* SrSn5 (P6/mmm): SOGGA11 lowest Γ-point phonon frequency excluding acoustic modes (imaginary reported as negative) 43.21 cm-1
* Hf3S4Se2 (#8): HSE06+D3(BJ) computed energy band gap 1.33 eV